Computed values

hexagonal BaSrH3NSe6 in P-62c, hexagonal by HSE06@PBE → calculated band-gap energy 0.66 eV